DFT results

Within r²SCAN, AgAl₇ [C2/m] is found to have a mean bond length between the Ag site and its 12 nearest neighbours of 2.840 Å.